Calculated properties

With DLPNO-CCSD(T)/CBS//B3LYP-D4 plus ωB97M-V/SMD solvation, we obtain for the cleavage of the Si–N bond of the silicon nitride cluster model Si(NH<sub>2</sub>)<sub>2</sub>F-NHSiH<sub>3</sub> by NH<sub>3</sub> in aqueous solution (associative attack at 1 molar etchant, with 3 more water molecules included explicitly) (remark: this method missed its lab check) a ΔG of adduct intermediate IM4 with respect to the separate reactants at 25 °C of 75.7 kJ/mol, a Gibbs energy of the hydrogen-transfer transition state TS5 referenced to infinitely separated reactants at 25 °C of 78.1 kJ/mol, a relative free energy ΔG of the adduct IM5 at 25 °C (separated reactants taken as zero) of 70.8 kJ/mol, a ΔG‡ of the Si-N bond-breaking transition state TS6 with respect to the separated reactants at 25 °C of 81.5 kJ/mol and a relative free energy of the product complex (PC) at 25 °C, with the sum of the isolated reactants set to zero of 8.6 kJ/mol. With r²SCAN-D4/SMD//B3LYP-D4, we obtain for Si–O bond scission in aqueous SiF<sub>3</sub>-OSiH<sub>3</sub>, a molecular model of SiO<sub>2</sub>, by H2O with the aid of NH<sub>3</sub> (associative attack at 1 molar etchant, with 3 more water molecules included explicitly) (remark: this method missed its lab check) a ΔG of adduct intermediate IM4 with respect to the separate reactants at 25 °C of -0.5 kJ/mol and a relative free energy of the product complex (PC) at 25 °C, with the sum of the isolated reactants set to zero of -35.4 kJ/mol. Calculations on silicon nitride Si-N hydrolysis (aqueous, H<sub>2</sub>PO<sub>4</sub>⁻-assisted, cluster model Si(NH<sub>2</sub>)<sub>2</sub>F-NHSiH<sub>3</sub>) (associative attack at 1 molar etchant, with 3 more water molecules included explicitly) with LC-ωPBE-D3(BJ)/SMD//B3LYP-D4 (remark: this method missed its lab check) yield a ΔG of adduct intermediate IM4 with respect to the separate reactants at 25 °C of -39.1 kJ/mol, a Gibbs energy of the fifth transition state relative to the separated reactants (Si-O forms, 25 °C) of -11.2 kJ/mol, a relative free energy ΔG of the adduct IM5 at 25 °C (separated reactants taken as zero) of -25.6 kJ/mol, a G<sub>rel</sub> of intermediate 6 (adduct, 25 °C, zero at isolated reactants) of -50.1 kJ/mol, a Gibbs energy of the seventh transition state relative to the separated reactants (H transfer, 25 °C) of -43.2 kJ/mol and a free energy of the seventh intermediate, an adduct, with respect to the isolated reactants at 25 °C of -62.5 kJ/mol. With ωB97M-V/SMD//B3LYP-D4, we obtain for the aqueous cleavage of the Si-O bond of SiF2-O in the ring SiF2O(SiH2O)3 (a cluster model of SiO2) by HF (3 further explicit waters, etchant at 1 mol/L, associative path) (remark: this method missed its lab check) a ΔG of adduct intermediate IM4 with respect to the separate reactants at 25 °C of 25.0 kJ/mol, a ΔG(TS4) vs. separated reactants (Si–O cleavage, 25 °C) of 37.0 kJ/mol and a relative free energy of the product complex (PC) at 25 °C, with the sum of the isolated reactants set to zero of 26.4 kJ/mol. With LC-ωPBE-D3(BJ)/SMD//B3LYP-D4, we obtain for HF-assisted hydrolysis of the Si–N bond in the silicon nitride cluster model Si(NH<sub>2</sub>)<sub>3</sub>-NH<sub>2</sub> in aqueous solution (associative attack at 1 molar etchant, with 3 more water molecules included explicitly) (remark: this method missed its lab check) a ΔG of adduct intermediate IM4 with respect to the separate reactants at 25 °C of -13.2 kJ/mol, a relative free energy of TS3 (2 H transfers, 25 °C, isolated reactants = 0) of -10.2 kJ/mol, a relative free energy ΔG of the adduct IM5 at 25 °C (separated reactants taken as zero) of -75.7 kJ/mol, a ΔG(TS4) vs. separated reactants (Si–N cleavage, 25 °C) of -29.2 kJ/mol and a relative free energy of the product complex (PC) at 25 °C, with the sum of the isolated reactants set to zero of -112.8 kJ/mol. Calculations on the acidic hydrolysis of Si(OSiH<sub>3</sub>)(NH<sub>2</sub>)<sub>2</sub>-NHSiH<sub>3</sub> (a SiON cluster model) at the Si-N bond by H<sub>3</sub>O⁺ in aqueous solution (associative attack at 1 molar etchant, with 3 more water molecules included explicitly) with ωB97M-V/SMD//B3LYP-D4 (remark: this method missed its lab check) yield a ΔG of adduct intermediate IM4 with respect to the separate reactants at 25 °C of -32.3 kJ/mol, a free energy ΔG of the fifth activated complex (3 hydrogen transfers) relative to the separate reactants at 25 °C of -7.8 kJ/mol, a relative free energy ΔG of the adduct IM5 at 25 °C (separated reactants taken as zero) of -72.8 kJ/mol, a ΔG‡ of the Si-N bond-breaking transition state TS6 with respect to the separated reactants at 25 °C of -54.9 kJ/mol and a relative free energy of the product complex (PC) at 25 °C, with the sum of the isolated reactants set to zero of -94.4 kJ/mol. Calculations on the aqueous cleavage of the Si-N bond of Si(NH2)2F-NHSiH3 (a cluster model of silicon nitride) by NH2OH (by its O) (associative attack at 1 molar etchant, with 3 more water molecules included explicitly) with PBE0-D3(BJ)/SMD//B3LYP-D4 (remark: this method missed its lab check) yield a ΔG of adduct intermediate IM4 with respect to the separate reactants at 25 °C of -0.5 kJ/mol, a Gibbs energy of the fifth transition state relative to the separated reactants (Si-O forms, 25 °C) of 32.3 kJ/mol, a relative free energy ΔG of the adduct IM5 at 25 °C (separated reactants taken as zero) of -34.4 kJ/mol, a G<sub>rel</sub> of intermediate 6 (adduct, 25 °C, zero at isolated reactants) of 15.9 kJ/mol, a free energy of the seventh intermediate, an adduct, with respect to the isolated reactants at 25 °C of 8.8 kJ/mol and a Gibbs energy of the eighth transition state relative to the separated reactants (Si-N breaks, 25 °C) of 13.7 kJ/mol. Calculations on the H<sub>2</sub>O<sub>2</sub>-induced oxidation in water of the In–P linkage in an In(OH)<sub>2</sub>(H<sub>2</sub>O)–PH<sub>2</sub> cluster representing InP (with 3 extra water molecules treated explicitly, 1 mol L⁻¹ etchant, oxidation via a multistep mechanism) with ωB97M-V/C-PCM//B3LYP-D4 (remark: this method missed its lab check; includes the metal's uptake of water; the metal may hold too few waters) yield a Gibbs energy of the fourth intermediate relative to the separated reactants (with the bond whole and a new group other than water on the metal after the oxidant has split, 25 °C) of -338.8 kJ/mol, a free energy ΔG of the fifth activated complex (2 hydrogen transfers) relative to the separate reactants at 25 °C of -302.2 kJ/mol, a Gibbs energy of the fifth intermediate relative to the separated reactants (with the bond whole and a new group other than water on the metal after the oxidant has split, 25 °C) of -317.8 kJ/mol, a ΔG‡ of the In-P bond-breaking transition state TS6 with respect to the separated reactants at 25 °C of -284.2 kJ/mol and a relative free energy of the product complex (PC) at 25 °C, with the sum of the isolated reactants set to zero of -354.2 kJ/mol. Calculations on H<sub>2</sub>SO<sub>4</sub>-assisted hydrolysis of the Si–N bond in the silicon nitride cluster model Si(NH<sub>2</sub>)<sub>2</sub>F-NHSiH<sub>3</sub> in aqueous solution (reactants plus 3 explicit H2O, preformed etchant complex conc. 1 M, associative mechanism) with ωB97M-V/SMD//B3LYP-D4 (remark: this method missed its lab check) yield a ΔG of adduct intermediate IM4 with respect to the separate reactants at 25 °C of -64.6 kJ/mol, a free energy ΔG of the fifth activated complex (2 hydrogen transfers) relative to the separate reactants at 25 °C of -53.8 kJ/mol, a relative free energy ΔG of the adduct IM5 at 25 °C (separated reactants taken as zero) of -116.2 kJ/mol, a ΔG‡ of the Si-O bond-breaking transition state TS6 with respect to the separated reactants at 25 °C of -42.3 kJ/mol, a G<sub>rel</sub> of intermediate 6 (adduct, 25 °C, zero at isolated reactants) of -52.7 kJ/mol and a Gibbs energy of the seventh transition state relative to the separated reactants (Si-O forms, 25 °C) of -39.8 kJ/mol. Calculations on the aqueous cleavage of the Sn-O bond of Sn(CH3)(OH)2-OSn(OH)2CH3 (a cluster model of a tin-oxo resist) by two HF (1 M pre-complexed etchant, +3 explicit H2O, new metal-ligand bond forms first) with LC-ωPBE-D3(BJ)/SMD//B3LYP-D4 (remark: this method missed its lab check; includes the metal's uptake of water; the metal may hold too few waters; forms with a further bridge, which can be much lower, were left out) yield a Gibbs energy of the fourth intermediate relative to the separated reactants (with the bond whole and a new group other than water on the metal, 25 °C) of -58.3 kJ/mol, a Gibbs free energy at 25 °C of the fifth transition structure (breaking Sn–O bond) referenced to the infinitely separated reactants of -33.2 kJ/mol and a relative free energy of the product complex (PC) at 25 °C, with the sum of the isolated reactants set to zero of -46.1 kJ/mol. Calculations on the cleavage of the Si–N bond of the silicon nitride cluster model Si(NH<sub>2</sub>)<sub>2</sub>F-NHSiH<sub>3</sub> by HF in aqueous solution (associative attack at 1 molar etchant, with 6 more water molecules included explicitly) with r²SCAN-D4/SMD//B3LYP-D4 (remark: this method missed its lab check) yield a ΔG of adduct intermediate IM4 with respect to the separate reactants at 25 °C of -82.3 kJ/mol, a Gibbs energy of the hydrogen-transfer transition state TS5 referenced to infinitely separated reactants at 25 °C of -59.7 kJ/mol, a relative free energy ΔG of the adduct IM5 at 25 °C (separated reactants taken as zero) of -57.2 kJ/mol, a Gibbs energy of the sixth transition state relative to the separated reactants (H transfer, 25 °C) of -50.1 kJ/mol, a G<sub>rel</sub> of intermediate 6 (adduct, 25 °C, zero at isolated reactants) of -43.2 kJ/mol and a Gibbs energy of the seventh transition state relative to the separated reactants (Si-N breaks, 25 °C) of -27.7 kJ/mol. With LC-ωPBE-D3(BJ)/SMD//B3LYP-D4, we obtain for the reaction of the SiGe oxide model cluster Ge(OH)<sub>2</sub>F-OSiH<sub>3</sub> with HF and H<sub>3</sub>O⁺ in water that breaks the Ge–O bond (reactants plus 3 explicit H2O, preformed etchant complex conc. 1 M, associative mechanism) (remark: this method missed its lab check) a ΔG of adduct intermediate IM4 with respect to the separate reactants at 25 °C of 18.0 kJ/mol, a relative free energy ΔG of the adduct IM5 at 25 °C (separated reactants taken as zero) of 26.0 kJ/mol, a ΔG‡ of the Ge-O bond-breaking transition state TS6 with respect to the separated reactants at 25 °C of 43.0 kJ/mol and a relative free energy of the product complex (PC) at 25 °C, with the sum of the isolated reactants set to zero of 22.7 kJ/mol. With PBE0-D3(BJ)/SMD//B3LYP-D4, we obtain for the aqueous cleavage of the Si-N bond of Si(NH2)2F-NH2 (a cluster model of silicon nitride) by OH⁻ (3 further explicit waters, etchant at 1 mol/L, associative path) (remark: this method missed its lab check) a ΔG of adduct intermediate IM4 with respect to the separate reactants at 25 °C of -4.4 kJ/mol and a relative free energy of the product complex (PC) at 25 °C, with the sum of the isolated reactants set to zero of -39.6 kJ/mol. With ωB97M-V/SMD//B3LYP-D4, we obtain for H<sub>3</sub>O⁺-promoted Si–N hydrolysis of the hydrogen-rich nitride or polysilazane cluster model SiH(NH<sub>2</sub>)<sub>2</sub>-NHSiH<sub>3</sub> in water (associative attack at 1 molar etchant, with 3 more water molecules included explicitly) (remark: this method missed its lab check) a ΔG of adduct intermediate IM4 with respect to the separate reactants at 25 °C of -36.8 kJ/mol, a free energy ΔG of the fifth activated complex (3 hydrogen transfers) relative to the separate reactants at 25 °C of -10.8 kJ/mol, a relative free energy ΔG of the adduct IM5 at 25 °C (separated reactants taken as zero) of -84.2 kJ/mol, a ΔG‡ of the Si-N bond-breaking transition state TS6 with respect to the separated reactants at 25 °C of -68.8 kJ/mol and a relative free energy of the product complex (PC) at 25 °C, with the sum of the isolated reactants set to zero of -106.8 kJ/mol. With PBE0-D3(BJ)/SMD//B3LYP-D4, we obtain for the aqueous oxidation of the Si-H bond of Si(NH2)3-H (a cluster model of hydrogen-rich nitride or polysilazane) by H2O2 (with 3 extra water molecules treated explicitly, 1 mol L⁻¹ etchant, oxidation via a multistep mechanism) (remark: this method missed its lab check) a ΔG of adduct intermediate IM4 with respect to the separate reactants at 25 °C of -25.8 kJ/mol, a Gibbs energy of the fifth transition state relative to the separated reactants (H-O forms, Si-H breaks, O-O breaks and H transfer, 25 °C) of 12.0 kJ/mol and a relative free energy of the product complex (PC) at 25 °C, with the sum of the isolated reactants set to zero of -460.8 kJ/mol. With ωB97M-V/SMD//B3LYP-D4, we obtain for Si–N bond cleavage in the silicon oxynitride cluster model Si(OSiH<sub>3</sub>)(NH<sub>2</sub>)<sub>2</sub>-NHSiH<sub>3</sub> by HF together with H<sub>3</sub>O⁺ in aqueous solution (reactants plus 3 explicit H2O, preformed etchant complex conc. 1 M, associative mechanism) (remark: this method missed its lab check) a ΔG of adduct intermediate IM4 with respect to the separate reactants at 25 °C of -76.6 kJ/mol, a free energy ΔG of the fifth activated complex (2 hydrogen transfers) relative to the separate reactants at 25 °C of -74.2 kJ/mol, a relative free energy ΔG of the adduct IM5 at 25 °C (separated reactants taken as zero) of -131.9 kJ/mol, a ΔG‡ of the Si-N bond-breaking transition state TS6 with respect to the separated reactants at 25 °C of -111.4 kJ/mol and a relative free energy of the product complex (PC) at 25 °C, with the sum of the isolated reactants set to zero of -132.6 kJ/mol. Calculations on the silicon nitride wet-etch step in which aqueous HF with HCl breaks the Si-N bond of the model cluster Si(NH<sub>2</sub>)<sub>2</sub>(OH)-NHSiH<sub>3</sub> (reactants plus 3 explicit H2O, preformed etchant complex conc. 1 M, associative mechanism) with ωB97M-V/C-PCM//B3LYP-D4 (remark: this method missed its lab check) yield a ΔG of adduct intermediate IM4 with respect to the separate reactants at 25 °C of -136.3 kJ/mol, a Gibbs free energy at 25 °C of the fifth transition structure (breaking Si–N bond) referenced to the infinitely separated reactants of -115.1 kJ/mol and a relative free energy of the product complex (PC) at 25 °C, with the sum of the isolated reactants set to zero of -150.0 kJ/mol. With PBE0-D3(BJ)/SMD//B3LYP-D4, we obtain for the aqueous cleavage of the Si-N bond of Si(NHSiH3)(NH2)2-NHSiH3 (a cluster model of silicon nitride) by HF2⁻ (3 further explicit waters, etchant at 1 mol/L, associative path) (remark: this method missed its lab check) a ΔG of adduct intermediate IM4 with respect to the separate reactants at 25 °C of 14.2 kJ/mol, a relative free energy ΔG of the adduct IM5 at 25 °C (separated reactants taken as zero) of 13.5 kJ/mol, a ΔG(TS4) vs. separated reactants (Si–N cleavage, 25 °C) of 19.5 kJ/mol and a relative free energy of the product complex (PC) at 25 °C, with the sum of the isolated reactants set to zero of -26.8 kJ/mol. Calculations on the oxidation of the Si–H bond in SiHF<sub>2</sub>-H by HO<sub>2</sub>⁻ in water (with 3 extra water molecules treated explicitly, 1 mol L⁻¹ etchant, oxidation via a multistep mechanism) with r²SCAN-D4/SMD//B3LYP-D4 (remark: this method missed its lab check) yield a ΔG of adduct intermediate IM4 with respect to the separate reactants at 25 °C of -50.5 kJ/mol, a Gibbs energy of the fifth transition state relative to the separated reactants (H-O forms, Si-H breaks, O-O breaks and H transfer, 25 °C) of -29.7 kJ/mol and a relative free energy of the product complex (PC) at 25 °C, with the sum of the isolated reactants set to zero of -500.7 kJ/mol. With LC-ωPBE-D3(BJ)/SMD//B3LYP-D4, we obtain for the aqueous cleavage of the Si-N bond of Si(NH2)2F-NHSiH3 (a cluster model of silicon nitride) by water (6 further explicit waters, in pure water, associative path) (remark: this method missed its lab check) a ΔG of adduct intermediate IM4 with respect to the separate reactants at 25 °C of 12.9 kJ/mol, a relative free energy ΔG of the adduct IM5 at 25 °C (separated reactants taken as zero) of 0.2 kJ/mol, a ΔG‡ of the Si-N bond-breaking transition state TS6 with respect to the separated reactants at 25 °C of 11.5 kJ/mol and a relative free energy of the product complex (PC) at 25 °C, with the sum of the isolated reactants set to zero of -51.3 kJ/mol. With LC-ωPBE-D3(BJ)/SMD//B3LYP-D4, we obtain for the aqueous cleavage of the Si-N bond of Si(NH2)3-N(SiH3)2 (a cluster model of silicon nitride) by H3PO4 with H3O⁺ (3 further explicit waters, etchant at 1 mol/L, its parts already together, associative path) (remark: this method missed its lab check) a ΔG of adduct intermediate IM4 with respect to the separate reactants at 25 °C of -156.4 kJ/mol, a free energy ΔG of the fifth activated complex (3 hydrogen transfers) relative to the separate reactants at 25 °C of -104.2 kJ/mol, a relative free energy ΔG of the adduct IM5 at 25 °C (separated reactants taken as zero) of -132.1 kJ/mol, a ΔG‡ of the Si-N bond-breaking transition state TS6 with respect to the separated reactants at 25 °C of -103.8 kJ/mol and a relative free energy of the product complex (PC) at 25 °C, with the sum of the isolated reactants set to zero of -127.9 kJ/mol. With ωB97M-V/SMD//B3LYP-D4, we obtain for the aqueous cleavage of the Si-O bond of Si(OSiH3)F2-OSiH3 (a cluster model of SiO2) by water (helped by NH4⁺) (associative attack at 1 molar etchant, with 3 more water molecules included explicitly) (remark: this method missed its lab check) a ΔG of adduct intermediate IM4 with respect to the separate reactants at 25 °C of 52.6 kJ/mol, a ΔG(TS4) vs. separated reactants (Si–O cleavage, 25 °C) of 55.0 kJ/mol and a relative free energy of the product complex (PC) at 25 °C, with the sum of the isolated reactants set to zero of 37.8 kJ/mol. Calculations on the aqueous cleavage of the Si-N bond of Si(NH2)2-NH in the ring Si(NH2)2NH(SiH2NH)2 (a cluster model of silicon nitride) by HF (3 further explicit waters, etchant at 1 mol/L, associative path) with ωB97M-V/SMD//B3LYP-D4 (remark: this method missed its lab check) yield a ΔG of adduct intermediate IM4 with respect to the separate reactants at 25 °C of -7.3 kJ/mol and a relative free energy of the product complex (PC) at 25 °C, with the sum of the isolated reactants set to zero of -83.9 kJ/mol. Calculations on H<sub>3</sub>PO<sub>4</sub>-mediated Y–O bond scission in the Y<sub>2</sub>O<sub>3</sub> model cluster Y(OH)<sub>2</sub>(H<sub>2</sub>O)-OY(OH)<sub>2</sub>(H<sub>2</sub>O) in water (plus 3 explicit H2O, etchant conc. 1 M, route beginning with attachment of the incoming group to the metal) with r²SCAN-D4/SMD//B3LYP-D4 (remark: this method missed its lab check; includes the metal's uptake of water; the metal may hold too few waters; forms with a further bridge, which can be much lower, were left out) yield a Gibbs energy of the fourth intermediate relative to the separated reactants (with the bond whole and a new group other than water on the metal, 25 °C) of -165.3 kJ/mol, a Gibbs free energy at 25 °C of the fifth transition structure (breaking Y–O bond) referenced to the infinitely separated reactants of -119.2 kJ/mol and a relative free energy of the product complex (PC) at 25 °C, with the sum of the isolated reactants set to zero of -124.6 kJ/mol.